When an O atom (bonded to 1 In, 1 Ga and 2 Zn; 2.67 Å from the defect) at interstitial H (charge +1; as a hydroxyl; nearest metals Zn at 2.4 Å, Ga at 2.5 Å, Zn at 2.7 Å, Zn at 2.7 Å and Zn at 2.7 Å) in amorphous In-Ga-Zn-O (In:Ga:Zn = 1:1:4) is calculated with HSE06 on r2SCAN geometries (remark: such values missed their lab check; a learned potential made the glass; includes a lasting rearrangement of the glass), the quadrupole coupling C_Q of ¹⁷O is 3.68 MHz. We ran r2SCAN+rVV10 on a free-standing (011) slab of monoclinic (P21/c) Hf0.5Zr0.5O2 with 8 cation layers (2 H2O adsorbed on each side of the slab per 38 Å² cell, alternating Hf and Zr cation planes) (remark: not checked against measurements; sensitive to the arrangement of H) and found that its mean bond length of O bound to 3 cations (at the face with the lower vacuum level) is 2.09 Å, its mean Bader charge of O bound to 3 cations (at the face with the lower vacuum level) is -1.31 e, its mean bond length of OH bound to 1 cation (at the face with the lower vacuum level) is 1.99 Å, its mean Bader charge of OH bound to 1 cation (at the face with the lower vacuum level) is -0.67 e, its mean bond length of OH bound to 2 cations (at the face with the lower vacuum level) is 2.13 Å and its mean Bader charge of OH bound to 2 cations (at the face with the lower vacuum level) is -0.67 e.